First-principles data

Crystal	System	Method	Remark	Result
Ag on Ru's site in amorphous Ru70Ta30	mean over sites	r²SCAN	this method missed its lab check; a learned potential made the glass; only 2 sites gave a value; sites were chosen for an easy hop of the host's atom	activation energy of the vacancy hop relative to Ru's own (barrier difference less binding) -0.67 eV
OH/t-WSi2(112), Si-terminated surface	1.24 nm² cell	RPBE//rev-vdW-DF2	not checked against measurements	mean formation energy per adsorbate (0.8 per nm², against H2O(g) and H2(g)) -1.14 eV; mean formation energy per adsorbate (2.4 per nm², against H2O(g) and H2(g)) -1.13 eV; mean formation energy per adsorbate (4.8 per nm², against H2O(g) and H2(g)) -1.11 eV
alpha-quartz silica	complex of carbon incorporated on the silicon sublattice and carbon incorporated on the oxygen sublattice, charge +1, C1 symmetry, local vibrational mode: the 3rd highest of 3	r²SCAN	its lab check passed, but had no case like this; may lie within the host's longitudinal optical band	harmonic wavenumber 1279 cm-1; harmonic wavenumber (¹³C in place of ¹²C at both of the defect's C) 1259 cm-1; harmonic wavenumber (¹⁸O in place of ¹⁶O at an O 1.35 Å from the defect's C) 1253 cm-1
rutile TiO2 with 1 Hf for Ti in 8 formula units	(101) film clamped to the lattice of SnO2, space group P1, the ideal rutile cell's axes	PBEsol on r²SCAN+rVV10 geometries	not checked against measurements; for one orientation of the dopants	mean Born effective charge of Ti along a 5.44 e; mean Born effective charge of Ti along b 5.37 e; mean Born effective charge of Ti along c 7.24 e; mean Born effective charge of Hf along a 5.50 e; mean Born effective charge of Hf along b 5.85 e; mean Born effective charge of Hf along c 7.12 e
clean ruthenium (0001) surface	inhibitor layer of 1,2,4-triazole (bound by triazole → C2H3N3*), 1.57 nm² cell	r²SCAN+rVV10	this method missed its lab check on layers' densities and losses	saturation coverage (until sites run out or further molecules gain over 1.6 eV less than the first) 3.8 molecules per nm²
m-phase HfO2 with P21/c symmetry	clamped to the polar phase's (101) plane at 0% biaxial strain, in its own lowest orientation	r²SCAN+rVV10	not checked against measurements; the monoclinic phase is strongly distorted	shortest edge of the pseudocubic cell 5.019 Å; middle edge of the pseudocubic cell 5.139 Å; longest edge of the pseudocubic cell 5.503 Å
free pair of neutral helium and cesium atoms	lowest electronic state found, relative to the separate atoms	scalar-relativistic ωB97M-V	not checked against measurements	interaction energy (0.1 Å apart) 7345.3 eV; interaction energy (0.125 Å apart) 5093.2 eV; interaction energy (0.15 Å apart) 3736.3 eV; interaction energy (0.2 Å apart) 2231.2 eV; interaction energy (0.25 Å apart) 1428.6 eV; interaction energy (0.3 Å apart) 955.7 eV
the gas-phase dissociative electron attachment e⁻ + SnMe2(OH)2 → SnMe2(OH) + OH⁻	-	r²SCAN-D4//ωB97X-D3(BJ)	not checked against measurements	thermochemical threshold energy at 0 K 2.27 eV
free pair of neutral sulfur and germanium atoms	lowest electronic state found, relative to the separate atoms	scalar-relativistic MP2	not checked against measurements	interaction energy (0.5 Å apart) 1012.6 eV; interaction energy (0.6 Å apart) 559.7 eV; interaction energy (0.7 Å apart) 316.3 eV; interaction energy (0.8 Å apart) 190.1 eV; interaction energy (0.9 Å apart) 120.0 eV; interaction energy (1 Å apart) 77.56 eV
amorphous indium gallium zinc oxide with an atomic ratio of In:Ga:Zn = 3:1:2	O atom (bonded to 2 In and 1 Zn; 3.09 Å from the defect) at an O vacancy holding two H (charge +2; as one H on metal and a hydroxyl; the missing O was bonded to 4 In; nearest metals In at 2.0 Å, In at 2.2 Å, In at 2.3 Å, In at 2.5 Å and Ga at 3.5 Å)	r²SCAN	not checked against measurements; a learned potential made the glass; includes a lasting rearrangement of the glass; without the cell's charged background, about 0.2 eV higher per unit of positive charge; with the core hole its sign may differ	initial-state O 1s binding-energy shift (relative to its element's mean in the defect-free film) 0.39 eV; initial-state O 1s binding-energy shift (relative to the same atom without the defect) 0.27 eV
reaction Mo(PhEt)2* → Mo(cyclo[C(CHCH3)CHCHCHCHCH])(PhEt)* + H* on Mo(110) precovered with 4.6 O per nm²	1.75 nm² cell, PhEt: ethylbenzene	harmonic transition-state theory on RPBE//rev-vdW-DF2	any barrier to entering the layer is left out; may be too fast, as any rise to the separated fragments isn't counted	log10 of the reaction probability per collision from the gas (300 °C, if the layer doesn't block it) -12.9
the gas-phase dissociation SiH2(NMe2) → SiH2 + NMe2	-	B2GP-PLYP-D3(BJ)//ωB97X-D3(BJ)	not checked against measurements	bond dissociation energy at 0 K 3.06 eV
Si(100)-(2×1), with one H on each dimer atom, carrying the product of Si-H* + RuCpEt(CO)2 → Si-RuEt(CO)2* + CpH	reaction RuEt(CO)2* + H2 → RuH(CO)2* + C2H6 (with further changes of bonds), 1.18 nm² cell	HSE06-D3(BJ)//r²SCAN+rVV10	not checked against measurements; a lower path may exist; includes a rearrangement of the surface	activation barrier (from the adsorbed state) 0.70 eV
Al segregated at the Σ7 (321)[-111] symmetric tilt grain boundary in fcc Cu	one solute atom per 0.96 nm²	GGA-PBEsol	only its sign in r2SCAN was checked against measurements	Rice-Wang change in the work of separation per solute atom (negative if embrittling) (solute at its most stable site on either fracture surface) 0.03 eV
NH2/NH-terminated amorphous Si3N4 (4.3 NH2/nm², 4.3 NH/nm²)	H2 adsorbed on a full inhibitor layer of trichloro(propyl)silane (bound by Si(nPr)Cl3 + H* → SiC3H7Cl2* + HCl; 2.6 per nm²), 1.16 nm² cell	r²SCAN+rVV10	one patch of a glass that a learned potential made; the slab has a lower form	change in the cell's dipole moment on adsorption (positive if its positive end points outward) 0.00 e Å; zero-point correction to the adsorption energy 0.05 eV; harmonic entropy of adsorption (250 °C, 1 bar) -70 J/(mol K)
five-coordinate site of α-AlF3(01-12)	reaction Al* + CO(g) → Al(CO)* at a top Al atom (originally bonded to 5 F), 1.92 nm² cell	HSE06-D3(BJ)//r²SCAN+rVV10	not checked against measurements	reaction energy of the ligand's uptake -0.90 eV